Calculated properties

Q: What does transition-state theory on HSE06-D3(BJ)//r²SCAN+rVV10 with a CCSD(T) cluster correction give for the etch step (*Si)SiH2Cl + HF(g) + H2O(g) → *SiH + H2O(g) + SiH2ClF(g) (HF breaking the last Si-Si back bond, with H2O as the proton's relay) on hydrogen-terminated silicon (111) with one Si-H bond per top-layer atom (in-plane cell area of 1.15 nm²) (remark: r2SCAN+rVV10 missed its lab check on barriers)?
A: The log₁₀ of the surface reaction rate constant k (s⁻¹) from the adsorbed state at 25 °C is -10.1, the log₁₀ of the surface reaction rate constant k (s⁻¹) from the adsorbed state at 250 °C is -1.5 and the log₁₀ of the surface reaction rate constant k (s⁻¹) from the adsorbed state at 600 °C is 3.0.

Q: What does transition-state theory on ωB97M-V//r²SCAN+rVV10 give for the reaction O-H* + GaMe3 → O-GaMe2* + CH4 (first ligand exchange) on low-cristobalite SiO2(101) with 4.9 single silanol groups per square nanometre (surface supercell of 1.63 nm²) (remark: r2SCAN+rVV10 missed its lab check on barriers)?
A: The log10 k (s⁻¹) for barrier crossing from the adsorbed state, 300 °C is 6.0 and the log10 k (s⁻¹) for barrier crossing from the adsorbed state, 400 °C is 7.1.